(11-20) BaSrPI surface (R3m, #160), film thickness 6.9 Å by DFT (PBEsol) => mean distance to the nearest neighbour 3.035 Å, distance between the film's outermost nuclei 4.727 Å, shortest distance between two atoms 2.848 Å
(010) InGaAlN3 surface (Cm, #8), film thickness 4.9 Å by DFT (PBEsol) => mean distance to the nearest neighbour 1.881 Å, distance between the film's outermost nuclei 3.424 Å, shortest distance between two atoms 1.794 Å